Calculated properties

1. Sb2Se2Te [#166], +3% biaxial (0001) strain at constant perpendicular cell length: PBE+D3(BJ) strain energy 16.18 meV atom⁻¹, average in-plane stress (tensile positive) 2.935 GPa
2. Rh2O3(III)-type In2O3, sheared by +0.75% between the [100] and [001] axes: DFT (PBEsol) lowest ω_opt(Γ) (< 0 if imaginary) 58.80 cm^-1